Simulation summary

With DFT (r2SCAN), we obtain for Gd3LuV4O16 (C222) a magnetic moment of 0.29 Bohr magnetons per atom.
Calculations on CaY5Pd6 (Immm) with DFT (r2SCAN) yield a calculated VBM–CBM gap of 0.00 eV.